Computed values

Calculations on MoCs3O5 (I4/mmm, no. 139) with r²SCAN yield a cell volume per atom of 26.0 Å³/atom.
With r²SCAN, we obtain for a (0001)-oriented UTh2Y2O10 surface (R-3m, no. 166) (on: anion) an E_ads(H) on an anion of -0.91 eV.
With r²SCAN, we obtain for Mg6Cu16Si7-type Ni16Ta6Ge7 a calculated density of 11.58 g/cm³, an energy relative to competing phases of -12 meV atom⁻¹, an atomisation energy per atom of 5.52 eV/atom and a DOS at E_F of 0.62 per eV per atom.
Calculations on Pd2Mn3 (Pmmm, no. 47) with r²SCAN+rVV10 yield a magnetic moment of 0.00 μB/atom.
With r²SCAN, we obtain for BaTi8NbGa26AlO5 (Amm2) a cell volume per atom of 15.2 Å³/atom.
Calculations on Hf3In2O9 (C2, no. 5) (carriers: electrons) with HSE06 yield a minimum vertical separation between the two lowest conduction bands near the CBM (HSE06, up to 5 eV) of 1.71 eV.
Calculations on Ga3InSb4 (P-43m, no. 215) with r²SCAN+rVV10 yield a bulk modulus B of 53 GPa.
Calculations on Pb26RbSe26F (Fm-3m, no. 225) with r²SCAN yield a calculated density of 7.89 g/cm³, an energy relative to competing phases of 19 meV atom⁻¹ and an atomisation energy per atom of 3.34 eV/atom.
Calculations on MgMn3Mo4O16 (C2/m) with r²SCAN+U yield an elastic shear modulus of 35 GPa and a Young's modulus E of 88 GPa.
Calculations on hafnium(IV) sulfide (HfS2) (Pnma, no. 62) with r²SCAN+rVV10 yield a cell volume per atom of 22.3 Å³/atom.
Calculations on the (100) surface of NiP (Cmc21) (no spin) with r²SCAN yield a surface energy of 0.94 J m-2.
Calculations on In2ZnGeN4 (P-42m, no. 111) with r²SCAN+rVV10 yield a cell volume per atom of 13.2 Å³/atom.